Computed values

Q: What does PET-OMat-S (machine-learned potential) give for HfSc2Cu [P4/mmm, no. 123]?
A: The formation energy from the elements is -0.11 eV atom⁻¹.

Q: What does r2SCAN give for Mg2In3MnS8 [R-3m, no. 166]?
A: The formation energy from the elements is -1.04 eV atom⁻¹.